Simulation summary

CsCrH4 [C2/m] by r²SCAN -> magnetization M 0.0 Bohr magnetons per atom
ZnO [I4cm] by HSE06 -> calculated band gap Eg 2.7 eV [experimental value: ZnO (phase not stated): band gap = 3.44 eV (direct, extrapolated to 0 K)]
tetragonal RbRhIrSb2 [#119] by r2SCAN+rVV10 -> average imaginary part of the interband relative permittivity (800–2500 nm) 8.0
hexagonal CsMnH3 [#194] by r²SCAN -> mean atoms-in-molecules (AIM) charge on Cs 0.78 e, mean atoms-in-molecules (AIM) charge on Mn 1.07 e, mean atoms-in-molecules (AIM) charge on H -0.62 e
tetragonal HfTaSb [#139] by r²SCAN -> average volume per atom 21 Å³ per atom
Pt2As2O7 [Fd-3m] by r²SCAN -> energy offset between the first and second valence bands 0.00 eV
LiSr2Be(B2O5)(BO3) [P21/c] by r²SCAN -> distance to the convex hull 1 meV atom⁻¹, crystal binding energy relative to isolated atoms 6.27 eV per atom, crystal density 3.40 g/cm^3
CaAgGa6 [P4/mmm] by r²SCAN -> mean atoms-in-molecules (AIM) charge on Ca 1.42 e, mean atoms-in-molecules (AIM) charge on Ag -0.57 e, mean atoms-in-molecules (AIM) charge on Ga -0.14 e